Calculated properties

According to r2SCAN+rVV10, Li4PdBi5 (P4/mmm) has a largest plasma energy ħω_p along any direction of 8.26 eV and a plasma frequency spread Δωp (max − min) of 5.61 eV.